LaRhS3 [Pnma] by DFT-r2SCAN => strongest infrared line 279 cm-1, strongest infrared line's intensity 519 km/mol, total infrared intensity 1683 km/mol, highest polar longitudinal frequency 346 cm-1
silver sulfide Ag<sub>2</sub>S [Cmcm, No. 63] by DFT-r2SCAN => strongest infrared line 250 cm-1, strongest infrared line's intensity 128 km/mol, total infrared intensity 351 km/mol, highest polar longitudinal frequency 302 cm-1
strontium calcium sulfide SrCa<sub>5</sub>S<sub>6</sub> [C2/m, No. 12] by DFT-r2SCAN => strongest infrared line 212 cm-1, strongest infrared line's intensity 1309 km/mol, total infrared intensity 5155 km/mol, highest polar longitudinal frequency 341 cm-1
Er<sub>2</sub>ZnS<sub>2</sub>O<sub>14</sub>Te<sub>2</sub> [P-1, No. 2] by DFT-r2SCAN => strongest infrared line 1164 cm-1, strongest infrared line's intensity 2305 km/mol, total infrared intensity 14197 km/mol, highest polar longitudinal frequency 1229 cm-1
strontium nickel ruthenium oxide Sr<sub>6</sub>NiRu<sub>2</sub>O<sub>12</sub> [C2/m, No. 12] by r2SCAN+U and HSE06 => strongest infrared line 637 cm-1, strongest infrared line's intensity 4264 km/mol, total infrared intensity 20949 km/mol, highest polar longitudinal frequency 790 cm-1
NbO2I [Pnma] by r2SCAN+rVV10 and r2SCAN => strongest infrared line 627 cm-1, strongest infrared line's intensity 2706 km/mol, total infrared intensity 5527 km/mol, highest polar longitudinal frequency 849 cm-1
tantalum vanadium oxide TaVO<sub>5</sub> [P4/n, No. 85] by DFT-r2SCAN => strongest infrared line 750 cm-1, strongest infrared line's intensity 7076 km/mol, total infrared intensity 13573 km/mol, highest polar longitudinal frequency 1028 cm-1
Bi<sub>2</sub>CoO<sub>7</sub>S [Pbcm, No. 57] by r2SCAN+U+rVV10 and HSE06 => strongest infrared line 1109 cm-1, strongest infrared line's intensity 1507 km/mol, total infrared intensity 8118 km/mol, highest polar longitudinal frequency 1177 cm-1
CaSi2B2O8 [Pnma] by DFT-r2SCAN => strongest infrared line 933 cm-1, strongest infrared line's intensity 2302 km/mol, total infrared intensity 11325 km/mol, highest polar longitudinal frequency 1214 cm-1
Ga2V3O8 [C2/c] by r2SCAN+U and HSE06 => strongest infrared line 471 cm-1, strongest infrared line's intensity 1678 km/mol, total infrared intensity 12605 km/mol, highest polar longitudinal frequency 805 cm-1
fluoro-tremolite Mg<sub>5</sub>Ca<sub>2</sub>Si<sub>8</sub>O<sub>22</sub>F<sub>2</sub> by DFT-r2SCAN => strongest infrared line 961 cm-1, strongest infrared line's intensity 4586 km/mol, total infrared intensity 25821 km/mol, highest polar longitudinal frequency 1177 cm-1
ZrGeO<sub>4</sub> [I4<sub>1</sub>/amd, No. 141] by DFT-r2SCAN => strongest infrared line 707 cm-1, strongest infrared line's intensity 2175 km/mol, total infrared intensity 5758 km/mol, highest polar longitudinal frequency 897 cm-1